Simulation summary

Q: What does PBEsol ΔSCF on r2SCAN+rVV10 geometries give for a C atom (bonded to H and 2 C, and to Mo of the surface) of intact adsorbed RuCp2 on clean Mo(110) surface (coverage 0.89 × 10¹⁴ cm⁻²) (remark: not checked against measurements; partly dissociated, with a bond stretched by over 18%)?
A: The C 1s core-level shift relative to C bonded to H, 2 C and Ru in gas-phase RuCp2 (adsorbate-free surface's work function added) is -1.44 eV.